We ran r²SCAN+rVV10 on the reaction Ru(EtCp)2 → C14H17Ru* + H* (by C-H scission; Ru(EtCp)2 = bis(ethylcyclopentadienyl)ruthenium) at a full inhibitor layer of (dimethylamino)trimethylsilane (bound by SiMe3(NMe2) → SiC5H14N* + ½ H2; 2.0 per nm²), less one molecule per cell, on bare Mo(110) (1.54 nm² cell) (remark: an unconfirmed saddle) and found that its Bader net atomic charge of the reacting Mo at the saddle point is 0.36 e, its Bader net atomic charge of the reacting C at the saddle point is -0.40 e and its Bader net atomic charge of the reacting H at the saddle point is -0.18 e. When ZnEt2 adsorbed on Ru(0001), with a full layer of H in fcc hollows (coverage 0.63 × 10¹⁴ cm⁻², molecular state) is calculated with r²SCAN+rVV10, the smallest interatomic distance between non-bonded adsorbate Zn and surface Ru atoms is 3.77 Å. We ran HSE06 + Boltzmann transport with a constant mean free path on orthorhombic LuAl (Pbcm) (structure optimized with r2SCAN, axes chosen so that b > a > c) (remark: the same calculation in r2SCAN missed its lab check; the mean Hall coefficient's sign depends on the scattering that is assumed) and found that its 1/(e·abs(mean R_H)) at 295 K is 7.83 ×10²² cm⁻³ and its Hall mobility at 295 K divided by the mean free path in nm is 0.327 cm² V⁻¹ s⁻¹. When an H atom (of a hydroxyl; nearest O at 0.981 and 2.11 Å; its O has In at 2.19 Å (which has 6 O), In at 2.20 Å (6 O), Zn at 2.27 Å (4 O)) at interstitial H (charge +1; as a hydroxyl; nearest metals In at 2.6 Å, In at 2.6 Å, Zn at 2.8 Å, Ga at 3.0 Å and Ga at 3.0 Å) in amorphous InGaZnO4 of low density (5.53 g/cm³) is calculated with r2SCAN meta-GGA (remark: such values missed their lab check, which had only other elements; a learned potential made the glass), the ²H quadrupole coupling constant C_Q is 0.252 MHz and the quadrupole asymmetry parameter η is 0.05. When the Σ73 (981)[-111] symmetric tilt grain boundary in fcc Ir is calculated with r2SCAN meta-GGA (remark: this method missed its lab check; a lower structure may exist), the γ_GB is 1.535 J/m2 and the interfacial excess volume per unit area is 0.29 Å. When a P-for-Al substitution (P_Al) in AlN (uncharged) is calculated with DFT (PBEsol), the shortest P–N distance around P (×3) is 1.79 Å, the stretching force constant between phosphorus and each of its 3 nearest nitrogen atoms is 9.4 eV/Å², the P–N distance (4th nearest N atom) is 2.78 Å and the spring constant along the line from phosphorus to the 4th closest nitrogen atom is 0.9 eV/Å². We ran ωB97M-V/SMD//B3LYP-D4 on the second transition state in the aqueous cleavage of the Si-O bond of Si(OSiH3)F2-OSiH3 (a cluster model of SiO2) by HF (1 further explicit water, etchant at 1 mol/L, associative path; at this point: H transfer) and found that its Wiberg index of the scissile Si–O bond to the leaving group is 0.47, its intrinsic atomic orbital (IAO) charge on the Si center is 2.03 e and its q_IAO(leaving O) is -0.84 e. We ran r²SCAN + T-matrix and Boltzmann transport on a substitutional O dopant (O_C) in cubic diamond (C) (charge state +2, free-carrier scattering neglected) (remark: this method missed its lab check on dopants that give free carriers) and found that its defect concentration n_d that lowers κ_L by 10% at 300 K is 2.4e+18 cm^-3 and its defect concentration n_d that lowers κ_L by 50% at 300 K is 3.6e+19 cm^-3. We ran PBE0-D3(BJ)//ωB97X-D3(BJ) on WCl2Br3 → WCl2Br2 + Br (gas phase) (remark: not checked against measurements) and found that its dissociation energy at 0 K is 2.13 eV. When vacancy-mediated Ga diffusion on the Si sublattice in Si (path: the lowest for long-range travel, charge 0) is calculated with DFT (PBEsol) (remark: the same calculation in r2SCAN missed its lab check), the minimum eigenvalue of ΔP_ij = P_ij(saddle) − ⟨P_ij(ground state)⟩, averaged over orientations, P being the elastic dipole tensor (positive for expansion) is -11.8 eV, the intermediate principal value of the saddle-point elastic dipole tensor relative to the orientation-averaged ground state (positive = expansive) is -5.2 eV and the max. principal value of the migration dipole tensor, transition state minus orientational average of the ground state (> 0 for expansion) is 1.9 eV. When the elementary step H2* + Cl* → HCl* + H* on tetragonal MoSi2(112) with Si termination is calculated with harmonic transition-state theory on rev-vdW-DF2 (remark: this method missed its lab check on barriers), the log10 of the forward rate constant in s⁻¹ at 200 °C, per site at unit coverages is -2.2, the log10 of the forward rate constant in s⁻¹ at 300 °C, per site at unit coverages is -0.2, the log10 of the forward rate constant in s⁻¹ at 400 °C, per site at unit coverages is 1.2 and the log10 of the reverse reaction rate per site in s⁻¹ at unit coverages and 300 °C is 8.8. We ran ωB97M-V//ωB97X-D3(BJ) on the gas-phase dissociative ionization e⁻ + AlMe2(OSiMe3) → AlMe(OSiMe3)⁺ (rearranged) + CH3 + 2 e⁻ (remark: not checked against measurements) and found that its thermochemical reaction threshold ΔE(0 K) is 9.66 eV. We ran CCSD(T)//ωB97X-D3(BJ) on the gas-phase dissociative electron attachment e⁻ + MnO3 → MnO2⁻ + O (remark: not checked against measurements; some of this molecule's thresholds have a large triples correction; spin-contaminated) and found that its thermochemical reaction threshold ΔE(0 K) is 1.87 eV. We ran r²SCAN + SOC on L21 YAu2In (r2SCAN-relaxed structure) and found that its G/A (ballistic) across (001) is 0.608 ×10¹⁵ S/m², its G/A (ballistic) across (110) is 0.608 ×10¹⁵ S/m² and its G/A (ballistic) across (111) is 0.641 ×10¹⁵ S/m². When C2H4* → CH2CH* + H* on Rh(111) already carrying 4.0 × 10¹⁴ CH/cm² (periodic surface cell of 1.01 square nanometres) is calculated with harmonic transition-state theory on r²SCAN+rVV10//rev-vdW-DF2 (remark: the same calculation in rev-vdW-DF2 missed its lab check on clean surfaces' barriers; any barrier to entering the layer is left out; the slab's lower magnetic state isn't used), the log10 of the reactive sticking coefficient at 300 °C, neglecting site blocking by the layer is 0.0. We ran B2GP-PLYP-D3(BJ)//ωB97X-D3(BJ) on the gas-phase ion-pair formation e⁻ + Si(nBu)Cl2 → Si(nBu)Cl⁺ + Cl⁻ + e⁻ (remark: not checked against measurements) and found that its thermochemical reaction threshold ΔE(0 K) is 7.73 eV. When a defect pair of an O self-interstitial and an O self-interstitial (O_i–O_i) in bixbyite In2O3 (Ia-3) (charge +1, spin 1/2, about C1 symmetry, nucleus: O with 1 O at 1.33 Å and 2 In at 2.23 to 2.28 Å, 1.33 Å from the atom with the most spin) is calculated with PBEsol on HSE06 geometries, the ¹⁷O isotropic hyperfine coupling constant is -12.2 MHz, the ¹⁷O dipolar hyperfine coupling T (A∥ = a_iso + 2T) is -50.9 MHz, the ¹⁷O NQCC is -14.1 MHz and the Voronoi atomic spin population ρ is 0.299 electrons. When CH group replacing one S atom in a suspended 1T-HfS2 monolayer is calculated with r²SCAN+rVV10 + SOC (remark: such values missed their lab check), the ε(+1/+2) − E_v is -0.91 eV, the E_c − ε(+1/+2) is 2.47 eV, the absolute (+2/+1) transition level (vacuum level = 0) is -7.55 eV, the ε(-1/+1) − E_v is 0.36 eV, the E_c − ε(-1/+1) is 1.20 eV and the absolute (+1/-1) transition level (vacuum level = 0) is -6.28 eV. We ran PBEsol at r²SCAN's lattice on a defect pair of a Si-for-Ga substitution and a Si-for-As substitution (Si_Ga–Si_As) in GaAs (charge 0, C3v symmetry, local vibrational mode: the highest of 4, shared by the defect's Si and Si) and found that its harmonic frequency calculated in the 64-atom host supercell with one k-point is 448 cm⁻¹. When the first transition state in the aqueous cleavage of the Si-Si bond of SiH2(OH)-SiH2SiH3 (a cluster model of silicon) by OH⁻ (3 further explicit waters, etchant at 1 mol/L, associative path; at this point: Si-O forms) is calculated with ωB97M-V/SMD//B3LYP-D4, the Wiberg bond order (WBO) of the silicon–silicon bond to the leaving group is 0.95, the intrinsic atomic orbital (IAO) charge on the Si center is 0.88 e, the q_IAO(leaving Si) is 0.16 e and the Wiberg bond index of the forming Si–O bond is 0.12. When a Hg-for-Si substitution (Hg_Si) in 4H-SiC (hexagonal Si site, spin moment 2 μB in charge state 0 and 1 μB in charge state -1) is calculated with HSE06 hybrid DFT (remark: such values missed their lab check), the Franck–Condon energy E_FC in final charge state 0, from the ground-state geometry of initial charge state -1 is 0.27 eV, the dimensionless Huang–Rhys coupling constant S for the defect relaxing in charge state 0 from its charge -1 geometry is 6.4, the effective vibrational energy ħΩ of the charge 0 state along the 0/-1 configuration coordinate is 33 meV, the Franck–Condon energy E_FC in final charge state -1, from the ground-state geometry of initial charge state 0 is 0.29 eV, the dimensionless Huang–Rhys coupling constant S for the defect relaxing in charge state -1 from its charge 0 geometry is 6.2 and the effective vibrational energy ħΩ of the charge -1 state along the 0/-1 configuration coordinate is 37 meV. We ran PBE0-D3(BJ)//ωB97X-D3(BJ) on the gas-phase dissociative ionization e⁻ + GaMe2(hfac) → GaMe2⁺ + hfac + 2 e⁻ (hfac: hexafluoroacetylacetonato) (remark: not checked against measurements) and found that its thermochemical reaction threshold ΔE(0 K) is 10.72 eV. When B1-phase GaN with In occupying 8.33% of cation sites (zero external stress, random alloy modelled by one Ga44In4N48 SQS) is calculated with HSE06 on r²SCAN+rVV10 geometries (remark: this method missed its lab check), the computed VBM–CBM gap (counting any defect levels) is 1.86 eV. When a neutral Ar atom interacting with a neutral Rh atom in vacuum (pair energy minus the sum of the isolated-atom energies, lowest state found) is calculated with scalar-relativistic ωB97M-V (remark: not checked against measurements), the pair potential V(r) at r = 1.2 Å is 46.96 eV, the pair potential V(r) at r = 1.3 Å is 30.86 eV, the pair potential V(r) at r = 1.4 Å is 20.29 eV, the pair potential V(r) at r = 1.5 Å is 13.26 eV, the pair potential V(r) at r = 1.6 Å is 8.570 eV and the pair potential V(r) at r = 1.8 Å is 3.096 eV. When a recoiling O atom in Al2O3 (corundum structure, bonded to 4 Al, 190-atom cell at 0 K, kicked about 3° off [-1010], 48° from pointing at a bonded neighbour, on a line that passes 0.1 Å from the O atom 2.5 Å ahead) is calculated with r²SCAN molecular dynamics, the highest kinetic energy reached by any atom except the primary knock-on atom after a recoil of 11.9 eV is 2.7 eV, the highest kinetic energy reached by any atom except the primary knock-on atom after a recoil of 17.2 eV is 4.5 eV, the highest kinetic energy reached by any atom except the primary knock-on atom after a recoil of 20.6 eV is 5.4 eV, the highest kinetic energy reached by any atom except the primary knock-on atom after a recoil of 22.6 eV is 5.8 eV and the highest kinetic energy reached by any atom except the primary knock-on atom after a recoil of 24.8 eV is 6.4 eV. When the gas-phase reaction CoCl2 + NH3 → CoCl(NH2) + HCl is calculated with CCSD(T)//PBE0-D3(BJ) (remark: not checked against measurements; a large T1 diagnostic), the reaction enthalpy ΔH_r at T = 298 K is 101.4 kJ/mol. When the Cu vacancy on Al-terminated θ-CuAl2(001) (ideal cut, lowest-energy termination) is calculated with r2SCAN meta-GGA (remark: not checked against measurements; its lowest form is Al vacancy plus Al on Cu's site), the effective formation energy with chemical potentials set by the stoichiometric bulk crystal at 300 °C is 0.85 eV. When gaseous Mo(C2H4)(CO)4 (name: tetracarbonyl(ethylene)molybdenum) is calculated with binary-encounter-Bethe (BEB) theory on Hartree-Fock orbitals with an ωB97M-V threshold (remark: not checked against measurements; Hartree-Fock's electronic state may differ from DFT's), the total ionisation cross section σ_ion for 8 eV electrons is 0.0441 Å², the total ionisation cross section σ_ion for 10 eV electrons is 0.804 Å², the total ionisation cross section σ_ion for 12 eV electrons is 1.78 Å², the total ionisation cross section σ_ion for 15 eV electrons is 3.27 Å², the total ionisation cross section σ_ion for 20 eV electrons is 6.50 Å² and the total ionisation cross section σ_ion for 30 eV electrons is 12.8 Å². We ran r²SCAN on HSE06 geometries on a Ti-for-Zr substitution (Ti_Zr) in monoclinic ZrO2 (charge +1, spin 1/2, about C1 symmetry, nucleus: O with 3 Zr at 2.05 to 2.14 Å, 2.74 Å from the atom with the most spin) (remark: a lower, rearranged state exists) and found that its ¹⁷O NQCC is -0.60 MHz and its Voronoi atomic spin population ρ is 0.032 electrons. We ran r²SCAN+rVV10 on an antipolar o-HfO2 (211) film (Pbca, freestanding, 2 cation layers thick) (indexed with a = 10.0 Å, b = 5.2 Å, c = 5.0 Å, no adsorbates) (remark: not checked against measurements) and found that its avg. bond length of surface O (CN = 2) is 1.99 Å, its mean Bader charge q_B of μ_2-O at the surface is -1.26 e, its avg. bond length of surface O (CN = 3) is 2.15 Å, its mean Bader charge q_B of μ_3-O at the surface is -1.33 e, its avg. bond length of surface O (CN = 4) is 2.18 Å and its mean Bader charge q_B of μ_4-O at the surface is -1.33 e. We ran B3LYP-D4/C-PCM on the H3PO4-aided reaction of SiF3-N(SiH3)2 (SiN cluster model) with liquid water to break the Si-N bond (associative pathway, 3 additional explicit waters, etchant concentration 1 mol/L) (remark: this method missed its lab check; a lower path may exist; ωB97M-V's Si-N barriers are far below those from measured etch rates) and found that its increase in Gibbs energy at 25 °C across the pair of points setting the barrier in ωB97M-V is 32.7 kJ/mol. When intact adsorbed MeSH on RuAl(110) (clean surface) (areal coverage of 1.00 per square nanometer) is calculated with r²SCAN on r²SCAN+rVV10 geometries (remark: at best metastable, as a reacted form is lower), the work function after adsorption is 3.88 eV.